{"formula": "Si(100)-2×1 fully covered by H-Si-Si-H dimers", "case": "recoil ejection of SiH from the surface, θ = 50° from the outward normal, φ random over open azimuths, SiH kicked as a whole, 3 Si-Si surface bonds, Si 1.39 Å beneath the highest atom, 1.18 nm² cell, T = 0 K", "xc": "r2SCAN molecular dynamics", "remark": "this method missed its lab check on differences between elements' cohesive energies; it passes close to another atom", "recoil threshold E_th, Si removed as SiH2 [eV]": 9.88}
{"formula": "ferroelectric Pca2_1 ZrO2(001) film sandwiched between N-terminated HfN(111) electrodes under short-circuit conditions", "case": "t_FE = 8 cation layers, B1-HfN strained to the FE lattice, abrupt monodomain model, P vs. cubic fluorite", "xc": "TASK on r2SCAN+rVV10 geometries", "remark": "not checked against measurements; an electrode reconstructed", "out-of-plane E-field in the film (negative if depolarizing) [MV/cm]": -0.3}
{"formula": "cubic Sc2O3", "sg": "Ia-3", "case": "substitutional zirconium impurity at the scandium site next to hydrogen at an interstitial site (Zr_Sc–H_i), lowest formation energy configuration for each q", "xc": "r²SCAN", "remark": "the pair may not be bound; not checked against measurements", "lowest principal value of the elastic dipole tensor for q = +2, E_F = E_VBM (positive = expansive) [eV]": 3.7, "middle of the three eigenvalues of the elastic dipole P, charge state q = +2, Fermi level pinned at the VBM, P > 0 for expansion [eV]": 6.1, "maximum eigenvalue of the elastic dipole tensor P_ij for q = +2 and E_F = E_VBM (positive = expansive) [eV]": 8.3}
{"formula": "baddeleyite-type HfO2", "case": "substitutional titanium impurity at the hafnium site next to nitrogen at an interstitial site (Ti_Hf–N_i), charge +2, spin 1/2, about C1 symmetry, nucleus: O with 4 Hf at 2.08 to 2.26 Å, 2.46 Å from the atom with the most spin", "xc": "DD-PBE0 on HSE06 geometries", "Fermi contact hyperfine coupling a_iso of ¹⁷O [MHz]": -10.6, "axial component of the ¹⁷O hyperfine tensor, (A∥ − A_iso)/2 [MHz]": -2.90, "C_Q(¹⁷O) [MHz]": -1.14, "site spin magnetisation (Voronoi-cell integration) [electrons]": 0.016}
{"formula": "amorphous InZnO_x (In/Zn = 1/2)", "case": "In atom (bonded to 4 O; 3.59 Å from the defect) at an O vacancy holding two H (charge 0; as two H on metals; the missing O was bonded to 1 In and 3 Zn; nearest metals Zn at 1.8 Å, In at 1.8 Å, Zn at 2.2 Å, Zn at 2.7 Å and In at 3.2 Å)", "xc": "LAK on r2SCAN geometries", "remark": "such values missed their lab check, which had only other elements; a learned potential made the glass", "¹¹⁵In NQCC (C_Q) [MHz]": -228}
{"formula": "the gas-phase dissociation Se(NHMe)(NEtMe) → Se(NHMe) + NEtMe", "xc": "CCSD(T)//ωB97X-D3(BJ)", "remark": "not checked against measurements", "D_0 [eV]": 1.95}
{"formula": "adsorbate-free CaO(100)", "case": "reaction Ca(HCOO)* + HCOOH(g) → Ca(HCOO)2* + H* (on O) at a top Ca atom (originally bonded to 5 O), surface unit cell of 1.37 nm²", "xc": "RPBE//r2SCAN+rVV10", "remark": "not checked against measurements; a state may be metastable", "energy change on ligand uptake [eV]": -1.09}
{"formula": "clean aluminum (111) surface", "case": "ordered monolayer of the phosphonic acid C6H2F5O3P (R-PO(OH)2 → RPO3H* + ½ H2, R = pentafluorophenyl), surface density 3.63 molecules per nm², 2 in each cell", "xc": "optB88-vdW on rev-vdW-DF2 geometries", "remark": "not checked against measurements; a thicker slab binds a little more weakly", "average reaction energy per adsorbate (uncoated surface and gas as reference, negative = favourable) [eV]": -3.19}
{"formula": "amorphous InGaZnO4 with 6.9 OH per nm²", "case": "loss peak (mostly the O-H stretch of hydrogen-bonded OH bonded to Ga and In) in the infrared difference spectrum (after less before, reacting groups only, field normal to the surface, 20 cm-1 line width) of the step O-H* + O-SiH2(NHtBu)* → (O)2SiH2* + tBuNH2 (earlier: SiH2(NHtBu)2 binds at O-H and loses NHtBu as tBuNH2), 1.2 nm² cell", "xc": "r2SCAN+rVV10", "remark": "such values missed their lab check in r2SCAN+rVV10; one small patch, and a learned potential made the glass; the product may have lower forms", "harm. freq. [cm-1]": 3205}
{"formula": "amorphous In-Zn oxide (In:Zn = 1:5)", "case": "O atom (neighbours Zn at 1.94 Å (which has 4 O), Zn at 1.98 Å (4 O), Zn at 2.02 Å (5 O), In at 2.13 Å (5 O)), defect-free, quenched sample 2, 1 eV broadening, energy scale calibrated to ZnO's measured peak", "xc": "LAK with a full core hole on r2SCAN geometries", "remark": "such values missed their lab check; a learned potential made the glass", "O K-edge XANES onset energy at σ = 0.25 Mb [eV]": 531.99, "E_centroid (O K-edge XAS, 528–548 eV) [eV]": 538.68, "position of the 1st of 3 absorption peaks at the O K edge [eV]": 535.1, "O K-edge photoabsorption peak location (no. 2 of 3) [eV]": 538.7, "hν at O K-edge XAS peak 3 of 3 [eV]": 544.2}
{"formula": "zinc-blende GaAs", "case": "gallium-on-arsenic antisite next to a vacant arsenic site (Ga_As–Va_As), μ_tot(q = +1) = 0 μB, μ_tot(q = 0) = 1 μB, q = 0 in a metastable atomic configuration", "xc": "HSE06 + one-dimensional multiphonon theory", "remark": "from an extrapolated curve; other routes probably dominate; such values missed their lab check badly, and real capture can be far faster", "electron trapping cross-section at 300 K, direct multiphonon mechanism, trap charge +1 before capture [cm²]": 6e-15, "electron trapping cross-section at 150 K, direct multiphonon mechanism, trap charge +1 before capture [cm²]": 1.2e-14, "electron trapping cross-section at 450 K, direct multiphonon mechanism, trap charge +1 before capture [cm²]": 3.8e-15, "electron trapping coefficient at 300 K via direct multiphonon emission, trap charge state +1 prior to capture [cm³/s]": 2.9e-07, "thermal activation energy of σ_n near 300 K, electron capture at q = +1 [eV]": -0.03}
{"formula": "reaction of TiH2F2 with H2 to form TiH3F and HF in the gas phase", "xc": "collision-limit rate theory on PW6B95-D3(BJ)//ωB97X-D3(BJ)", "remark": "the same calculation in ωB97M-V missed its lab check on rates; no saddle was found, and the real rate may be far lower", "log10 k_∞ at 100 °C (upper limit, k_∞ in cm³ molecule⁻¹ s⁻¹)": -39.6, "log10 k_∞ at 200 °C (upper limit, k_∞ in cm³ molecule⁻¹ s⁻¹)": -32.9, "log10 k_∞ at 300 °C (upper limit, k_∞ in cm³ molecule⁻¹ s⁻¹)": -28.6, "log10 k_∞ at 400 °C (upper limit, k_∞ in cm³ molecule⁻¹ s⁻¹)": -25.6}